Computed values

| crystal | space group | method | remark | incompressibility [GPa] | measured |
|---|---|---|---|---|---|
| rhombohedral GaAlSb2 | R3m, rhombohedral | PBEsol | - | 50 | - |
| rhombohedral Sb2SSeTe | R3m, rhombohedral | PBE+D3(BJ) | - | 41 | - |
| NaCl-type tin arsenide | - | PBE | - | 63 | - |
| orthorhombic NbZrVN3 | Fmm2, orthorhombic | MACE-MPA-0 (machine-learned potential) | - | 275 | - |
| Ti2Co3Al3 | P-4m2 | EAM (force field) | - | 130 | - |
| orthorhombic GaInAsSb | Pmm2, orthorhombic | PET-MAD-S 1.6 (machine-learned potential) | - | 51 | - |
| trigonal Ga3SbAs2 | P3m1, trigonal | LDA | - | 66 | - |
| Sn2GeSiO8 | C2 | MACE-MPA-0 (machine-learned potential) | - | 17 | - |
| rhombohedral Ta3MoVC5 | R3m, rhombohedral | PET-OMAD-S (machine-learned potential) | - | 306 | - |
| tetragonal Li4SrSe2Br2 | P4/mmm, tetragonal | PET-OMAD-S (machine-learned potential) | - | 25 | - |
| zinc blende indium phosphide | - | r2SCAN | - | 62 | bulk modulus 71 GPa (cubic) |
| tetragonal LaB12Ge | P4/mmm, tetragonal | MACE-MPA-0 (machine-learned potential) | - | 190 | - |
| cubic La2CdS4 | Fd-3m, cubic | PBE | - | 53 | - |
| trigonal RhCo4Ni | P3m1, trigonal | PET-OMat-S (machine-learned potential) | - | 181 | - |
| zinc-blende ZnS | F-43m | PBE | - | 68 | bulk modulus 76 GPa (cubic ZnS type, mean cation polyhedral modulus, equals crystal's by symmetry) |
| trigonal CrMnAs2 | P-3m1, trigonal | SevenNet-l3i5 (machine-learned potential) | - | 101 | - |
| tetragonal Zn2Cd2O3S | P4/mmm, tetragonal | MACE-MPA-0 (machine-learned potential) | - | 100 | - |
| orthorhombic Al4PAs3 | Pmm2, orthorhombic | GFN1-xTB (tight binding) | - | 68 | - |
| cubic nickel oxide | Fm-3m, cubic | PET-OMat-S (machine-learned potential) | not the ground state | 177 | bulk modulus 191 GPa |
| cubic Hf4C3N | Pm-3m, cubic | PET-OMat-S (machine-learned potential) | - | 246 | - |
| thortveitite (Sc2Si2O7) | C2/m | rigid-ion Morse (force field) | - | 174 | - |
| L12 Pt3Fe | Pm-3m, cubic | PBEsol | not the ground state; doubtful | 257 | - |
| monoclinic Li2MnFeO4 | P2, monoclinic | PET-OMat-S (machine-learned potential) | - | 112 | - |
| monoclinic HfTiSiGe | Pm, monoclinic | MACE-MPA-0 (machine-learned potential) | - | 138 | - |